DFT results

With WC, we obtain for a slab model of the (110) surface of indium phosphide (t ≈ 13 Å, outermost P atoms replaced with Sb) an ionization potential (IP) of 4.29 eV.